## gaseous SbH2Ph, name: dihydrido(phenyl)antimony
ωB97M-V//ωB97X-D3(BJ) results
remark: the ion is at best metastable
Sb-centred 5p character of the orbital holding the additional electron in the structurally relaxed anion: 49 %
H-centred 1s character of the orbital holding the additional electron in the structurally relaxed anion: 19 %
C-centred 2p character of the orbital holding the additional electron in the structurally relaxed anion: 16 %
C-centred 2s character of the orbital holding the additional electron in the structurally relaxed anion: 5 %
weight of the relaxed anion's excess-electron orbital outside the span of the occupied free-atom shells: 7 %
r<sub>rms</sub> of the extra electron's orbital in the relaxed anion: 2.4 Å

## gaseous SbMe, name: methylantimony
ωB97M-V//ωB97X-D3(BJ) results
Sb-centred 5p character of the orbital holding the additional electron in the structurally relaxed anion: 97 %
r<sub>rms</sub> of the extra electron's orbital in the relaxed anion: 2.0 Å